{"compound": "CaGeTe₂", "space_group": "Pm, no. 6", "method": "r2SCAN+rVV10", "mass fraction released as Te in the first step [%]": 34.7}